Simulation summary

| compound | space group | system | functional | heat of formation [eV per atom] |
|---|---|---|---|---|
| Sc3Ge | Cmcm | - | r2SCAN | -0.56 |
| TiSn2SiS6 | P1 | spin-unpolarized | r²SCAN+rVV10 | -0.82 |